DFT results

F6SnSr (space group P312, no. 149) was studied in DFT-r2SCAN, where its shear modulus equals 11.4 GPa, its Young's modulus equals 29.8 GPa, its Poisson ratio equals 0.31, its density equals 3.89 g/cm³, its hydrostatic bulk modulus equals 22.4 GPa and its universal anisotropy index equals 14. Within DFT-r2SCAN, KMnO8Se2 (space group P-1, no. 2) is found to have an elastic constant (C24) of 3.7 GPa, an elastic constant (C25) of 3.3 GPa, an elastic constant (C26) of -16.6 GPa, an elastic constant (C34) of 4.2 GPa, an elastic constant (C35) of 5.6 GPa and an elastic constant (C36) of -6.1 GPa.